formula, method, remark, result
a single Ir adatom at a B step (with a triangular microfacet) of Au(111), transition-state theory on r2SCAN+rVV10, "this method missed its lab check on barriers; the adatom is metastable, as it's lower once it enters or rearranges the surface; functionals disagree on its spin; the prefactor is assumed, and may be tenfold off", rate per path of hopping along the step's foot (25 °C) 830 s⁻¹; rate per path of hopping along the step's foot (100 °C) 64000 s⁻¹; rate per path of hopping along the step's foot (250 °C) 9.1e+06 s⁻¹; rate per path of hopping along the step's foot (400 °C) 1.4e+08 s⁻¹
a single Bi adatom at a B step (with a triangular microfacet) of Ti(0001), transition-state theory on RPBE with PBEsol's prefactor, "the same calculation in r2SCAN+rVV10 missed its lab check on barriers; only a scale, as the barrier is under 3 kT", rate per path of hopping along the step's foot (400 °C) 1.2e+11 s⁻¹
"a single Al adatom at a B step (with a triangular microfacet), with W in every second site of its edge, of Al(111)", transition-state theory on r2SCAN+rVV10, this method missed its lab check on barriers; the added element's arrangement is assumed, rate per path of hopping along the step's foot (25 °C) 0.00014 s⁻¹; rate per path of hopping along the step's foot (100 °C) 0.28 s⁻¹; rate per path of hopping along the step's foot (250 °C) 1700 s⁻¹; rate per path of hopping along the step's foot (400 °C) 210000 s⁻¹
"single nickel adatom at the B-type step edge, with its triangular microfacet, on zirconium (0001)", transition-state theory on r2SCAN+rVV10 with PBEsol's prefactor, "this method missed its lab check on barriers; the adatom is metastable, as it's lower once it enters or rearranges the surface; the slab's magnetism may be an artefact; only a scale, as the barrier is under 3 kT", rate per path of hopping along the step's foot (250 °C) 1.3e+11 s⁻¹; rate per path of hopping along the step's foot (400 °C) 2.4e+11 s⁻¹
"single nickel adatom at the B-type step edge, with its triangular microfacet, on zinc (0001)", transition-state theory on r2SCAN+rVV10, "this method missed its lab check on barriers; a lower site may have been missed; the adatom is metastable, as it's lower once it enters or rearranges the surface; the prefactor is assumed, and may be tenfold off", rate per path of hopping along the step's foot (25 °C) 1.5e+10 s⁻¹; rate per path of hopping along the step's foot (100 °C) 6.3e+10 s⁻¹; rate per path of hopping along the step's foot (250 °C) 3.5e+11 s⁻¹
a single Ag adatom at a close-packed step of fcc Co(100), transition-state theory on RPBE, "the same calculation in r2SCAN+rVV10 missed its lab check on barriers; only a scale, as the barrier is under 3 kT", rate per path of hopping along the step's foot (250 °C) 9.4e+10 s⁻¹; rate per path of hopping along the step's foot (400 °C) 1.8e+11 s⁻¹
isolated Fe adatom at a close-packed step edge of Ag(100), transition-state theory on RPBE with r2SCAN+rVV10's prefactor, "the same calculation in r2SCAN+rVV10 missed its lab check on barriers; the adatom is metastable, as it's lower once it enters or rearranges the surface", rate per path of hopping along the step's foot (25 °C) 9.7e+06 s⁻¹; rate per path of hopping along the step's foot (100 °C) 1.2e+08 s⁻¹; rate per path of hopping along the step's foot (250 °C) 2.3e+09 s⁻¹; rate per path of hopping along the step's foot (400 °C) 1.2e+10 s⁻¹
Ru monomer at a triangular-microfacet B step of Ru(0001) with every third edge atom replaced by Ta, transition-state theory on r2SCAN+rVV10 with PBEsol's prefactor, this method missed its lab check on barriers; the program warned about an electronic state; the slab's magnetism may be an artefact; the added element's arrangement is assumed, rate per path of hopping along the step's foot (25 °C) 2.2 s⁻¹; rate per path of hopping along the step's foot (100 °C) 550 s⁻¹; rate per path of hopping along the step's foot (250 °C) 300000 s⁻¹; rate per path of hopping along the step's foot (400 °C) 9.7e+06 s⁻¹
isolated Zr adatom at a close-packed step edge of Ta(110), transition-state theory on RPBE with PBEsol's prefactor, the same calculation in r2SCAN+rVV10 missed its lab check on barriers, rate per path of hopping along the step's foot (25 °C) 1e+07 s⁻¹; rate per path of hopping along the step's foot (100 °C) 1.2e+08 s⁻¹; rate per path of hopping along the step's foot (250 °C) 2e+09 s⁻¹; rate per path of hopping along the step's foot (400 °C) 9.4e+09 s⁻¹
a single Al adatom at an A step (with a square microfacet) of Re(0001), transition-state theory on PBEsol with r2SCAN+rVV10's prefactor, the same calculation in r2SCAN+rVV10 missed its lab check on barriers, rate per path of hopping along the step's foot (25 °C) 430 s⁻¹; rate per path of hopping along the step's foot (100 °C) 48000 s⁻¹; rate per path of hopping along the step's foot (250 °C) 1e+07 s⁻¹; rate per path of hopping along the step's foot (400 °C) 2e+08 s⁻¹
"single palladium adatom at an A-type step, with its square microfacet, on Ir(111)", transition-state theory on PBEsol with r2SCAN+rVV10's prefactor, the same calculation in r2SCAN+rVV10 missed its lab check on barriers, rate per path of hopping along the step's foot (25 °C) 6.4 s⁻¹; rate per path of hopping along the step's foot (100 °C) 1600 s⁻¹; rate per path of hopping along the step's foot (250 °C) 850000 s⁻¹; rate per path of hopping along the step's foot (400 °C) 2.8e+07 s⁻¹
"single silver adatom at the B-type step edge, with its triangular microfacet, on platinum (111)", transition-state theory on PBEsol, the same calculation in r2SCAN+rVV10 missed its lab check on barriers, rate per path of hopping along the step's foot (25 °C) 2.3e+06 s⁻¹; rate per path of hopping along the step's foot (100 °C) 3.5e+07 s⁻¹; rate per path of hopping along the step's foot (250 °C) 7.5e+08 s⁻¹; rate per path of hopping along the step's foot (400 °C) 4.1e+09 s⁻¹
a single Sn adatom at a close-packed step of V(110), transition-state theory on PBEsol, the same calculation in r2SCAN+rVV10 missed its lab check on barriers, rate per path of hopping along the step's foot (25 °C) 7.6e+07 s⁻¹; rate per path of hopping along the step's foot (100 °C) 5.8e+08 s⁻¹; rate per path of hopping along the step's foot (250 °C) 5.9e+09 s⁻¹; rate per path of hopping along the step's foot (400 °C) 2.1e+10 s⁻¹
"single iron adatom at an A-type step, with its square microfacet, on Rh(111)", transition-state theory on r2SCAN+rVV10 with PBEsol's prefactor, this method missed its lab check on barriers; the slab's magnetism may be an artefact, rate per path of hopping along the step's foot (25 °C) 7900 s⁻¹; rate per path of hopping along the step's foot (100 °C) 480000 s⁻¹; rate per path of hopping along the step's foot (250 °C) 5.1e+07 s⁻¹; rate per path of hopping along the step's foot (400 °C) 6.8e+08 s⁻¹
a single Pd adatom at an A step (with a square microfacet) of Os(0001), transition-state theory on PBEsol with r2SCAN+rVV10's prefactor, the same calculation in r2SCAN+rVV10 missed its lab check on barriers, rate per path of hopping along the step's foot (25 °C) 0.83 s⁻¹; rate per path of hopping along the step's foot (100 °C) 310 s⁻¹; rate per path of hopping along the step's foot (250 °C) 270000 s⁻¹; rate per path of hopping along the step's foot (400 °C) 1.1e+07 s⁻¹
"single tin adatom at the B-type step edge, with its triangular microfacet, on palladium (111)", transition-state theory on RPBE with PBEsol's prefactor, the same calculation in r2SCAN+rVV10 missed its lab check on barriers; the slab's magnetism may be an artefact, rate per path of hopping along the step's foot (25 °C) 600000 s⁻¹; rate per path of hopping along the step's foot (100 °C) 1.2e+07 s⁻¹; rate per path of hopping along the step's foot (250 °C) 3.7e+08 s⁻¹; rate per path of hopping along the step's foot (400 °C) 2.5e+09 s⁻¹